Calculated properties

Crystal & Space group & Case & Functional & Remark & Result \\
\hline
Na2ZnSiS4 & I-4 & on the lattice of Na2ZnSiSe4 & HSE06 & - & calculated minimum vertical band gap 3.846 eV \\
tetragonal Ga₂SSn & I4̄2d & - & PET-MAD-S 1.6 (machine-learned potential) & - & atomic volume 25.2 Å^3/atom \\
monoclinic MoP₃TaV & Cm & - & r2SCAN & - & atomic volume 14.6 Å^3/atom \\
gamma AlTi & - & - & r2SCAN & - & lowest zone-centre optic mode frequency (negative when imaginary) 318.4 cm⁻¹ \\
monoclinic Cl₂Se₂Th & C2/m & -1.5% equibiaxial strain in (001) & MACE-MPA-0+D3(BJ) (machine-learned potential) & - & E(ε) − E(0) 3.022 meV atom⁻¹; average of the two in-plane principal stresses (tension taken as positive) -1.137 GPa \\
tetragonal Al₃Ga₂N₅ & I4/mmm & under 8 GPa pressure & r2SCAN & - & unit cell dimension a 2.883 Å; lattice parameter c 20.40 Å; mass density 5.688 g/cm3; nearest-neighbor distance averaged over all atoms 2.017 Å; distance from nitrogen to the closest atom in its first coordination shell 1.984 Å; distance from N to its farthest first-shell neighbor 2.061 Å \\
monoclinic Br₂Cs & C2/m & - & r2SCAN & - & atomic volume 45.3 Å^3/atom \\
tetragonal BaO₉Sr₂Zr₃ & P4/mmm & - & HSE06 & doubtful & E_f -3.39 eV/atom \\
AlB2P3 & P3m1 & at 12 GPa & r2SCAN & - & volume change -7.908 % \\
orthorhombic Be₂Cd₂SSe₃ & Amm2 & - & LDA & - & hole conductivity effective mass (directional harmonic mean) 0.289 m₀ \\
Ru2Cu & I4/mmm & - & PBEsol & - & atomic volume 12.9 Å^3/atom \\
trigonal Cl₄Ir₄OS₃ & P3m1 & - & rVV10 & - & elastic tensor component C33 35.41 GPa; elastic tensor component C44 10.96 GPa; Γ-point frequency of the computational cell's topmost phonon branch 456.8 cm⁻¹; Poisson's ratio from the Hill-averaged bulk and shear moduli 0.288 \\
TiPtSSe3 & Pm & +1.5% biaxial strain in the (100) plane, other dimensions held & PBEsol+DMFT & - & highest long-lived on-site d-electron moment in the paramagnetic (PM) phase 0.051 Bohr magnetons; instantaneous d-shell moment (maximum over sites) 1.473 Bohr magnetons \\
rhombohedral Rh₃SiY₂ & R3̄m & - & r2SCAN & - & product of resistivity and electron mean free path along the c direction 8.244 10⁻¹⁶ Ω m² \\
rhombohedral SSc₂Se & R3̄m & - & LDA & without LO-TO splitting & highest-frequency Γ mode without LO–TO splitting 369 cm⁻¹ \\
FeSi-type AlPt & - & +3.6% axial strain in the [111] direction & MACE-MPA-0 (machine-learned potential) & without LO-TO splitting & highest-frequency Γ mode without LO–TO splitting 299 cm⁻¹ \\